At the DFT (r2SCAN) level, hole self-trapping in paracostibite cobalt sulfoantimonide (remark: no self-trapped carrier was found) shows an EST of 0.00 eV.
According to DFT (r2SCAN), hole self-trapping in Al1 N1 O2 Zn2 (Cmc2_1, no. 36) has an EST of 0.30 eV, an Et − Ev of 0.98 eV, a structural distortion energy ΔE_dist of 0.68 eV and a hopping barrier of 0.11 eV.
According to DFT (r2SCAN), a self-localized electron in Ruddlesden-Popper Ba2ZrO4 (remark: no self-trapped carrier was found) has an EST of 0.00 eV.
According to DFT (r2SCAN), a self-localized electron in half-Heusler yttrium platinum antimonide (remark: no self-trapped carrier was found) has an EST of 0.00 eV.